DFT results

r2SCAN+SOC run on delta′-niobium(III) nitride (P6_3/mmc) (remark: doubtful: it includes the strain energy of another functional's geometry) finished: energy relative to the WC type structure = 22.77 meV/atom
TPSS run on MoP (Fm-3m) (remark: doubtful: it includes the strain energy of another functional's geometry) finished: energy relative to the WC type structure = 700.7 meV/atom